Calculated properties

According to r²SCAN+rVV10 shifted to the HSE06 gap, CsPb3Br7 (space group C2/m) has an index of refraction at 589 nm for light polarized 25° from the c-axis of 2.27, an index of refraction at 39° to the a-axis for a wavelength of 589 nm of 2.29 and a refractive index n_b at 589 nm of 2.43.
At the r²SCAN shifted to the HSE06 gap + spin-orbit coupling level, Cs4PoSe (space group P4/mmm) shows an ordinary-ray index of refraction at a wavelength of 589 nm of 2.16 and a n (E ∥ c, λ = 589 nm) of 2.22.
According to r²SCAN+rVV10 shifted to the HSE06 gap, TlH2I (space group Pmmn) has a refractive index along the a axis at 589 nm of 2.43, a refractive index n_b at 589 nm of 2.39 and a n (E ∥ c, λ = 589 nm) of 2.20.
According to r²SCAN+U+rVV10 shifted to the HSE06 gap, Rb2WOCl5 (space group I4mm) has an ordinary-ray index of refraction at a wavelength of 589 nm of 1.92 and a n (E ∥ c, λ = 589 nm) of 1.95.
According to r²SCAN+U shifted to the HSE06 gap, CaTi3(BO3)4 (space group C2) has an index of refraction at 589 nm for light polarized 45° from the c-axis of 1.72, a refractive index n_b at 589 nm of 1.87 and an index of refraction at 22° to the a-axis for a wavelength of 589 nm of 1.91.
At the r²SCAN+rVV10 shifted to the HSE06 gap level, K3SnSe3 (space group P21/c) shows a refractive index n_b at 589 nm of 2.30, an index of refraction at 589 nm for light polarized 10° from the c-axis of 2.30 and an index of refraction at 36° to the a-axis for a wavelength of 589 nm of 2.35.
According to r²SCAN shifted to the HSE06 gap, K2AgNpO6 (space group I4/mmm) (remark: Its Ag is formally divalent, but has no moment here. Opposed spins weren't tried, and may lie lower and have a far wider gap, so this state and its values may be false) has an ordinary-ray index of refraction at a wavelength of 589 nm of 3.88 and a n (E ∥ c, λ = 589 nm) of 2.14.
According to r²SCAN shifted to the HSE06 gap, brownmillerite Sr2In2O5 (space group Ima2) has a refractive index along the a axis at 589 nm of 1.99, a refractive index n_b at 589 nm of 1.95 and a n (E ∥ c, λ = 589 nm) of 1.95.
According to r²SCAN+rVV10 shifted to the HSE06 gap, KCdIrCl6 (space group P312) has an ordinary-ray index of refraction at a wavelength of 589 nm of 1.87 and a n (E ∥ c, λ = 589 nm) of 1.82.
At the r²SCAN+rVV10 shifted to the HSE06 gap level, Rb2DyErSe4 (space group P2/m) shows a RI (λ = 589 nm, ⊥ ab plane) of 2.31, a refractive index n_b at 589 nm of 2.46 and a refractive index along the a axis at 589 nm of 2.46.
At the r²SCAN+U shifted to the HSE06 gap level, Sr2AlMoO6 (space group I4/mmm) shows an ordinary-ray index of refraction at a wavelength of 589 nm of 2.24 and a n (E ∥ c, λ = 589 nm) of 2.36.
At the r²SCAN shifted to the HSE06 gap level, PrHf3F15 (space group R3m) shows an ordinary-ray index of refraction at a wavelength of 589 nm of 1.53 and a n (E ∥ c, λ = 589 nm) of 1.54.
At the r²SCAN+rVV10 shifted to the HSE06 gap level, Ca(OH)I (space group C2/m) shows an index of refraction at 589 nm for light polarized 10° from the c-axis of 1.91, a refractive index n_b at 589 nm of 1.92 and an index of refraction at 29° to the a-axis for a wavelength of 589 nm of 1.94.
According to r²SCAN shifted to the HSE06 gap, Ca2AlTaO6 (space group I4/m) has an ordinary-ray index of refraction at a wavelength of 589 nm of 2.00 and a n (E ∥ c, λ = 589 nm) of 2.02.
According to r²SCAN shifted to the HSE06 gap + spin-orbit coupling, C12H14Br2I4N2Pb (space group P21/c) has a refractive index n_b at 589 nm of 2.15, an index of refraction at 26° to the a-axis for a wavelength of 589 nm of 2.25 and an index of refraction at 589 nm for light polarized 36° from the c-axis of 2.33.
At the r²SCAN+rVV10 shifted to the HSE06 gap level, NaSrAuSe2 (space group P2/c) shows a n (E ∥ c, λ = 589 nm) of 2.27, a refractive index n_b at 589 nm of 2.50 and a RI (589 nm, ⊥ bc plane) of 2.62.
At the r²SCAN+U shifted to the HSE06 gap level, Rb2BiCo3F12 (space group C2/m) shows an index of refraction at 19° to the a-axis for a wavelength of 589 nm of 1.56, a refractive index n_b at 589 nm of 1.76 and an index of refraction at 589 nm for light polarized 53° from the c-axis of 1.79.
At the r²SCAN shifted to the HSE06 gap level, ScOsO4 (space group P21/c) shows a n (λ = 589 nm, E nearly ⊥ bc) of 2.87, a refractive index n_b at 589 nm of 3.61 and an index of refraction at 589 nm for light polarized 6° from the c-axis of 3.91.
According to r²SCAN+rVV10 shifted to the HSE06 gap, Tl3ScSb2S6 (space group C2/m) has an index of refraction at 42° to the a-axis for a wavelength of 589 nm of 4.51, an index of refraction at 589 nm for light polarized 25° from the c-axis of 4.61 and a refractive index n_b at 589 nm of 4.65.
At the r²SCAN+U shifted to the HSE06 gap level, KSrVF6 (space group P-31c) shows an ordinary-ray index of refraction at a wavelength of 589 nm of 1.44 and a n (E ∥ c, λ = 589 nm) of 1.40.
At the r²SCAN+U shifted to the HSE06 gap level, Mg14NiVO16 (space group P4/mmm) shows an ordinary-ray index of refraction at a wavelength of 589 nm of 1.75 and a n (E ∥ c, λ = 589 nm) of 1.77.
At the r²SCAN+rVV10 shifted to the HSE06 gap level, CsRbPbS2 (space group C2/m) shows an index of refraction at 589 nm for light polarized 6° from the c-axis of 2.11, a n (λ = 589 nm, E nearly ⊥ bc) of 2.25 and a refractive index n_b at 589 nm of 2.47.
At the r²SCAN+U shifted to the HSE06 gap level, MnP4O12 (space group P21/c) shows an index of refraction at 589 nm for light polarized 9° from the c-axis of 1.83, a refractive index n_b at 589 nm of 1.87 and a n (λ = 589 nm, E nearly ⊥ bc) of 1.88.
At the r²SCAN+rVV10 shifted to the HSE06 gap level, C10H12FeN6O2PdS4 (space group P-1) shows an index of refraction at 589 nm for light polarized 3° from the c-axis of 0.05, an index of refraction at 53° to the a-axis for a wavelength of 589 nm of 0.69 and a principal refractive index at 589 nm (33° from b) of 1.77.
According to r²SCAN+rVV10 shifted to the HSE06 gap, Cs4CdP2 (space group R-3m) has an ordinary-ray index of refraction at a wavelength of 589 nm of 2.60 and a n (E ∥ c, λ = 589 nm) of 3.23.
According to r²SCAN+rVV10 shifted to the HSE06 gap, Cs2PdI2Br2 (space group Pmm2) has a refractive index along the a axis at 589 nm of 1.71, a refractive index n_b at 589 nm of 2.07 and a n (E ∥ c, λ = 589 nm) of 2.05.
At the r²SCAN shifted to the HSE06 gap level, Nb2Si2O8(SO4) (space group Cc) shows an index of refraction at 46° to the a-axis for a wavelength of 589 nm of 1.78, a refractive index n_b at 589 nm of 1.82 and an index of refraction at 589 nm for light polarized 10° from the c-axis of 1.83.
According to r²SCAN+rVV10 shifted to the HSE06 gap, Rb2Ag2NpS4 (space group C2/m) has a refractive index at 589 nm for light polarized nearly perpendicular to the ab plane of 2.35, a refractive index n_b at 589 nm of 2.60 and an index of refraction at 10° to the a-axis for a wavelength of 589 nm of 2.89.
According to r²SCAN shifted to the HSE06 gap, YAg(CO3)2 (space group C2/c) has a refractive index n_b at 589 nm of 1.71, an index of refraction at 589 nm for light polarized 6° from the c-axis of 1.76 and a n (λ = 589 nm, E nearly ⊥ bc) of 1.82.
According to r²SCAN shifted to the HSE06 gap, NaIO2F2 (space group Cmcm) has a refractive index along the a axis at 589 nm of 1.69, a refractive index n_b at 589 nm of 1.61 and a n (E ∥ c, λ = 589 nm) of 1.84.
At the r²SCAN+U shifted to the HSE06 gap level, Li4CoO4 (space group P-1) shows an index of refraction at 38° to the a-axis for a wavelength of 589 nm of 2.04, a principal refractive index at 589 nm (32° from b) of 2.07 and an index of refraction at 589 nm for light polarized 23° from the c-axis of 2.14.
According to r²SCAN+U shifted to the HSE06 gap, CaMgNiF6 (space group P-31c) has an ordinary-ray index of refraction at a wavelength of 589 nm of 1.45 and a n (E ∥ c, λ = 589 nm) of 1.44.